tetragonal PdCuZn (I4mm) by r2SCAN meta-GGA -> E_f -0.29 eV/atom
orthorhombic LiBa4AuO6 (Cmcm) by r2SCAN meta-GGA -> E_f -2.29 eV/atom
Ba2EuAlO5 (P21) by r2SCAN meta-GGA -> E_f -3.13 eV/atom
PbO (Fmm2) by r2SCAN+rVV10 -> E_f -1.20 eV/atom [measured: PbO (β (yellow)): formation enthalpy -51.94 kcal/mol, or -1.126 eV/atom (298 K)]
monoclinic Cs2ReClF6 (C2/m) by r2SCAN meta-GGA -> E_f -2.55 eV/atom
MgRhAu2 (P4/mmm) by r2SCAN meta-GGA -> E_f -0.36 eV/atom
hexagonal Ce3CdAlS7 (P6_3) by r2SCAN meta-GGA -> E_f -1.91 eV/atom
tetragonal FeRh2Al3 (P4/mmm) by r2SCAN meta-GGA -> E_f -0.84 eV/atom
SrPd5Ga2 (Immm) by r2SCAN meta-GGA -> E_f -0.67 eV/atom
tetragonal ZrPt2Ag (P4/mmm) by r2SCAN meta-GGA -> E_f -0.79 eV/atom
monoclinic Ca2In3Si2 (C2/m) by r2SCAN meta-GGA -> E_f -0.36 eV/atom
La2Pd3Si (Fmmm) by r2SCAN meta-GGA -> E_f -0.88 eV/atom
monoclinic Li4Ca3Cr2N6 (C2/m) by r2SCAN meta-GGA -> E_f -0.93 eV/atom
triclinic C16H28Co2N2O22P4 (P-1) by r2SCAN+rVV10 -> E_f -0.88 eV/atom
Bi2NpMoO8 (Cmmm) by r2SCAN meta-GGA -> E_f -2.05 eV/atom
orthorhombic Y2RhIrSi4 (Amm2) by r2SCAN meta-GGA -> E_f -0.99 eV/atom
tetragonal YCr4C4 (I4/m) by r2SCAN meta-GGA -> E_f -0.18 eV/atom
orthorhombic K2LiCuH4 (Fddd) by r2SCAN meta-GGA -> E_f -0.27 eV/atom
monoclinic Ba5CaGa4 (C2/m) by r2SCAN meta-GGA -> E_f -0.35 eV/atom
tetragonal SrPd2S3 (P4_12_12) by r2SCAN meta-GGA -> E_f -1.03 eV/atom
Sc13Ga2 (P-1) by r2SCAN meta-GGA -> E_f -0.11 eV/atom
monoclinic Ni8BAs2 (C2/m) by r2SCAN meta-GGA -> E_f -0.15 eV/atom
Fe2NiPd (P4/mmm) by r2SCAN meta-GGA -> E_f -0.09 eV/atom
LaPdPtAl (R3m) by r2SCAN meta-GGA -> E_f -1.07 eV/atom
Mg8Ir2Pt (Immm) by r2SCAN meta-GGA -> E_f -0.43 eV/atom
RaPuS3 (Pnma) by r2SCAN+rVV10 -> E_f -2.08 eV/atom
Cs2NbSeS2 (C2/m) by r2SCAN+rVV10 -> E_f -1.42 eV/atom
Cs2P2S6 (Immm) by r2SCAN+rVV10 -> E_f -0.85 eV/atom
WCo3 (Pmmn) by r2SCAN meta-GGA -> E_f 0.10 eV/atom
MgZnHfO4 (Imma) by r2SCAN meta-GGA -> E_f -2.89 eV/atom
monoclinic Li4PdZrO6 (C2) by r2SCAN meta-GGA -> E_f -2.18 eV/atom
orthorhombic BaCaPb2Cl8 (Pmmm) by r2SCAN+rVV10 -> E_f -2.15 eV/atom